Calculated properties

## Pb3Hg3SeTeS4 (Cm)
LDA results
remark: doubtful: it includes the strain energy of another functional's geometry
ΔE_mix vs. Cm Pb₃Hg₃SeTe₅ and Cm Pb₃Hg₃SeS₅: 24.51 meV atom⁻¹